First-principles data

| formula | symmetry | theory | lattice constant a [Å] | lattice constant b [Å] | lattice constant c [Å] | density [g/cm³] | mean distance to the nearest neighbour [Å] | mean distance from Hf to its 6 nearest neighbours [Å] |
|---|---|---|---|---|---|---|---|---|
| Hf₂TiS₂Se₄ | P1̄, triclinic | r2SCAN+D3(BJ) | 3.647 | 6.050 | 9.651 | 6.233 | 2.553 | 2.594 |